First-principles data

Si: silicon with 1 P added and 3 Si removed, in charge state +1, structure e8015f by DFT (r2SCAN) -> energy difference ΔE with respect to the starting configuration -0.69 eV
beryllium-doped GaAs with a dopant concentration of 10^19.5 cm⁻³, grown at 480 °C and anion share 0.4 by VASP (PBEsol) -> log₁₀ of the valence-band hole concentration in cm⁻³ 19.50, log₁₀(solubility/cm⁻³) 20.19, dopant supersaturation -0.251 eV
BaCeN<sub>2</sub> (space group R-3m), U: 5, valence: 4 by r²SCAN+U, with Ce⁴⁺ and U = 5 eV -> position of the lowest unoccupied 4f level (r2SCAN+U) 1.9 eV
SiC: 4H-SiC with 1 C and 1 N added, and 2 Si removed, structure 7cc585 by our DFT code (PBEsol) -> energy difference ΔE with respect to the starting configuration -6.93 eV